We ran HSE06 on the (11-20) surface plane of Cd3Zn2S2Se3 (No. 160) (8.2 Å thick) and found that its theoretical band gap is 2.58 eV.
We ran r2SCAN on a (100) film of Rh3Pt7 (thickness ≈ 14 Å, indexed as {110} in the underlying cubic cell) and found that its theoretical band gap is 0.00 eV.
When the (10-10) surface plane of Ca4Zn3Sn (No. 166) (7.5 Å thick) is calculated with r2SCAN+SOC, the theoretical band gap is 0.00 eV.
We ran HSE06+D3 on InSbS2Se (P21/m) and found that its theoretical band gap is 1.99 eV.
When the (11-20) surface plane of In5NP2Sb2 (No. 160) (6.3 Å thick) is calculated with HSEsol (remark: doubtful: the cells may differ in a second way, such as a distortion that only some of them made, so their differences needn't come from the stated change), the theoretical band gap is 1.04 eV.
When Ir2Co3PtAl2 (Pmmm) is calculated with HSE06, the theoretical band gap is 0.00 eV.
We ran HSE06 on the (100) surface of Cs2TlVSe4 (I-42m) (8.4 Å film) and found that its theoretical band gap is 2.48 eV.
We ran HISS on the (11-20) surface plane of Ta2W (No. 164) (9.1 Å thick) and found that its theoretical band gap is 0.00 eV.